First-principles data

With HSE06 ΔSCF on r2SCAN+rVV10 geometries, we obtain for a surface Al atom (bonded to 4 O, and to N of the adsorbate; 1.7 Å below the adsorbate-free surface's top heavy atom) beside intact adsorbed SiH2(NEt2)2 on a-Al₂O₃ (7.2 OH/nm²) (adsorbed at a surface density of 0.45 × 10¹⁴ per cm²) (remark: its lab check passed, but had no case like this; one small patch, and a learned potential made the glass; the surface is metastable, as it has a lower form; its calibration, in a metal, may not carry over) an Al 2p3/2 binding energy (referenced to the vacuum level of the adsorbate-free surface, calibrated to one measured line) of 79.76 eV.
With PBEsol ΔSCF on r2SCAN+rVV10 geometries, we obtain for a surface Al atom (bonded to F and 3 N; 1.7 Å below the adsorbate-free surface's top heavy atom) beside intact adsorbed InMe3 on partially F-terminated AlN(0001) (three F to every four top Al atoms) (adsorbed at a surface density of 1.00 × 10¹⁴ per cm²) (remark: its lab check passed, but had no case like this; the slab has an unscreened polarization field; partly dissociated, with a bond stretched by over 18%; the slab's own field lowers the top's lines by roughly 0.55 eV against the substrate's; its calibration, in a metal, may not carry over; at best metastable, as a reacted form is lower; a bond of the surface opens) an Al 2p3/2 binding energy (referenced to the vacuum level of the adsorbate-free surface, calibrated to one measured line) of 79.40 eV.
Calculations on a surface Al atom (bonded to 2 Al, and to 2 F and N of the adsorbate; 1.4 Å above the adsorbate-free surface's top heavy atom) beside reacted NF3 (split into N (on Al) and 3 × F (on Al)) on pristine Al(111) (adsorbed at a surface density of 0.91 × 10¹⁴ per cm²) with r2SCAN ΔSCF on r2SCAN+rVV10 geometries (remark: its lab check passed, but had no case like this; other products may be lower) yield a BE(Al 2p3/2) relative to the Fermi edge with single-line experimental calibration of 73.76 eV, a XPS chemical shift of Al 2p3/2 from the substrate component of 1.11 eV, an initial-state contribution to the Al 2p3/2 core-level shift relative to the substrate peak of 0.20 eV and a screening component of the substrate-referenced aluminum 2p3/2 binding-energy shift of 0.91 eV.